Task: estimate the DFT-r2SCAN result for rhombohedral KRuO3 (potassium ruthenium oxide) (R-3, rhombohedral) (+1.5% biaxial strain in the (0001) plane) (remark: doubtful).
Answer: strain energy 5.840 meV atom⁻¹

Task: estimate the EAM (force field) result for tetragonal Fe-Co compound FeCo8 (I4/mmm, tetragonal) (+1% uniaxial strain along [110]).
Answer: strain energy 0.129 meV atom⁻¹ and uniaxial stress (tension positive) 0.728 GPa

Q: What does PET-OMat-S (machine-learned potential) give for orthorhombic Ag-In compound AgIn5 (Cmmm, orthorhombic) (+1.6% biaxial strain in the (100) plane) (remark: doubtful: it relaxed to a cell whose proportions differ from the given one's by over 8%)?
A: The strain energy is 1.423 meV atom⁻¹ and the direction-averaged in-plane stress σip (positive for tension) is 0.500 GPa.

Task: estimate the MACE-MPA-0 (machine-learned potential) result for tetragonal HfTi4MoSi4 (hafnium titanium molybdenum silicide) (P4/m, tetragonal) (-1.2% uniaxial strain along [110]).
Answer: strain energy 1.667 meV atom⁻¹ and uniaxial stress (tension positive) -2.893 GPa

Task: estimate the MACE-MPA-0 (machine-learned potential) result for L12 TiPd3 (-3% biaxial strain in the (111) plane).
Answer: strain energy 37.35 meV atom⁻¹ and direction-averaged in-plane stress σip (positive for tension) -14.18 GPa

Q: What does SevenNet-l3i5 (machine-learned potential) give for hexagonal TlCuO2 (thallium copper oxide) (P6_3/mmc, hexagonal) (+3% biaxial strain in the (0001) plane)?
A: The strain energy is 10.68 meV atom⁻¹ and the direction-averaged in-plane stress σip (positive for tension) is 3.435 GPa.

Q: What does DFT-PBEsol give for rhombohedral In8NAs7 (R3, rhombohedral) (+3% shear strain between [1-100] and [0001])?
A: The strain energy is 1.693 meV atom⁻¹ and the τ_shear is 0.752 GPa.

Q: What does PET-OMat-S (machine-learned potential) give for La2Ag3Al (Fmmm) (+2.25% shear strain between [001] and [010])?
A: The strain energy is 0.925 meV atom⁻¹ and the τ_shear is 0.544 GPa.

Task: estimate the MEAM (force field) result for orthorhombic Mn-Co-Ni compound MnCoNi14 (Amm2, orthorhombic) (-1.2% uniaxial strain along [010]).
Answer: strain energy 1.282 meV atom⁻¹ and uniaxial stress (tension positive) -3.172 GPa

Q: What does DFT-r2SCAN give for tetragonal Rh-Sn compound RhSn2 (I4/mcm, tetragonal) (+2% biaxial strain in the (110) plane, other dimensions held) (remark: doubtful)?
A: The strain energy is 12.16 meV atom⁻¹.

Task: estimate the DFT-PBEsol result for tetragonal CaCuZn2Se4 (calcium copper zinc selenide) (I-42m, tetragonal) (+2.4% uniaxial strain along [110]).
Answer: strain energy 0.822 meV atom⁻¹ and uniaxial stress (tension positive) 0.432 GPa

Task: estimate the DFT-r2SCAN result for tetragonal La-Au-Cu-Ga compound LaAuCuGa2 (P4/nmm, tetragonal) (-0.5% biaxial strain in the (001) plane) (remark: doubtful).
Answer: strain energy 0.406 meV atom⁻¹

Q: What does PET-OMat-S (machine-learned potential) give for orthorhombic Cu2GaAlSe4 (copper gallium aluminum selenide) (Aem2, orthorhombic) (+3.6% biaxial strain in the (001) plane)?
A: The strain energy is 11.03 meV atom⁻¹ and the direction-averaged in-plane stress σip (positive for tension) is 2.134 GPa.

Q: What does MACE-MPA-0 (machine-learned potential) give for orthorhombic AgMnTiS4 (silver manganese titanium sulfide) (Imma, orthorhombic) (+3% biaxial strain in the (001) plane)?
A: The strain energy is 6.324 meV atom⁻¹ and the direction-averaged in-plane stress σip (positive for tension) is 1.674 GPa.

Task: estimate the PET-OMat-S+D3(BJ) (machine-learned potential) result for hexagonal TlGaSSe (P6_3mc, hexagonal) (+2.4% uniaxial strain along [11-20]).
Answer: strain energy 2.423 meV atom⁻¹ and uniaxial stress (tension positive) 1.242 GPa

Task: estimate the EAM (force field) result for tetragonal Ti-Fe-Al compound Ti2Fe3Al (P4/mmm, tetragonal) (+3% uniaxial strain along [001], other dimensions held).
Answer: strain energy 4.260 meV atom⁻¹ and uniaxial stress (tension positive) 3.075 GPa

Task: estimate the PET-OMat-S (machine-learned potential) result for tetragonal RuTiTaO6 (ruthenium titanium tantalum oxide) (P4_2nm, tetragonal) (-1.5% biaxial strain in the (001) plane).
Answer: strain energy 5.051 meV atom⁻¹ and direction-averaged in-plane stress σip (positive for tension) -4.738 GPa

Task: estimate the vdW-DF result for monoclinic KH2PO3S (Cm, monoclinic) (+3% biaxial strain in the (001) plane).
Answer: strain energy 4.657 meV atom⁻¹ and direction-averaged in-plane stress σip (positive for tension) 1.573 GPa

Task: estimate the vdW-DF2 result for Ga4Al2PSb5 (P3m1) (+1.5% uniaxial strain along [1-100]).
Answer: strain energy 1.397 meV atom⁻¹ and uniaxial stress (tension positive) 0.987 GPa

Q: What does EAM (force field) give for Fe5Co2Pd (I-4m2) (+1.5% biaxial strain in the (001) plane, other dimensions held)?
A: The strain energy is 6.474 meV atom⁻¹ and the direction-averaged in-plane stress σip (positive for tension) is 5.651 GPa.

Task: estimate the PET-OMat-S (machine-learned potential) result for rhombohedral Be2Mg3Se2Te3 (R3m, rhombohedral) (+1% biaxial strain in the (0001) plane).
Answer: strain energy 1.342 meV atom⁻¹ and direction-averaged in-plane stress σip (positive for tension) 0.755 GPa

Q: What does MACE-MPA-0 (machine-learned potential) give for ZnCdHg3S2Te3 (Pm) (-1% biaxial strain in the (001) plane)?
A: The strain energy is 1.470 meV atom⁻¹ and the direction-averaged in-plane stress σip (positive for tension) is -0.754 GPa.

Task: estimate the DFT-r2SCAN result for β-PbO2 (+1.5% shear strain between [001] and [110]).
Answer: strain energy 0.485 meV atom⁻¹ and τ_shear 0.711 GPa

Q: What does DFT-PBEsol give for TlSe-type InGaTe2 (I4/mcm, tetragonal) (-2% biaxial strain in the (100) plane)?
A: The strain energy is 5.272 meV atom⁻¹ and the direction-averaged in-plane stress σip (positive for tension) is -1.440 GPa.

Q: What does DFT-r2SCAN give for monoclinic Ba2Ir3O8 (barium iridium oxide) (C2/m, monoclinic) (+2.4% biaxial strain in the (001) plane, other dimensions held)?
A: The strain energy is 12.81 meV atom⁻¹ and the direction-averaged in-plane stress σip (positive for tension) is 5.716 GPa.

Task: estimate the MACE-MPA-0 (machine-learned potential) result for rhombohedral Bi8Te3 (bismuth telluride) (R-3m, rhombohedral) (-1.5% biaxial strain in the (0001) plane, other dimensions held).
Answer: strain energy 4.154 meV atom⁻¹ and direction-averaged in-plane stress σip (positive for tension) -1.251 GPa

Task: estimate the PET-MAD-S 1.6 (machine-learned potential) result for TiWCSi (R3m) (-1.2% biaxial strain in the (0001) plane).
Answer: strain energy 2.981 meV atom⁻¹ and direction-averaged in-plane stress σip (positive for tension) -2.968 GPa

Task: estimate the CHGNet 0.3.0 (machine-learned potential) result for orthorhombic Zr-Ta-Mo compound ZrTa4Mo (Amm2, orthorhombic) (+3% biaxial strain in the (010) plane, other dimensions held).
Answer: strain energy 37.29 meV atom⁻¹ and direction-averaged in-plane stress σip (positive for tension) 10.01 GPa

Task: estimate the DFT-PBEsol result for tetragonal MgZnS2 (magnesium zinc sulfide) (P-4m2, tetragonal) (-0.75% biaxial strain in the (001) plane).
Answer: strain energy 0.566 meV atom⁻¹ and direction-averaged in-plane stress σip (positive for tension) -0.537 GPa

Task: estimate the r2SCAN+D3(BJ) result for rhombohedral Bi2TeI (R-3m, rhombohedral) (-2.4% biaxial strain in the (0001) plane).
Answer: strain energy 7.636 meV atom⁻¹ and direction-averaged in-plane stress σip (positive for tension) -1.358 GPa

Q: What does DFT-PBEsol give for Ge2SiN4 (Fd-3m) (-2.25% biaxial strain in the (001) plane, other dimensions held)?
A: The strain energy is 19.88 meV atom⁻¹ and the direction-averaged in-plane stress σip (positive for tension) is -15.54 GPa.

Q: What does DFT-PBEsol give for Bi-IV (Cmce, orthorhombic) (-2% uniaxial strain along [010]) (remark: doubtful)?
A: The strain energy is 1.786 meV atom⁻¹.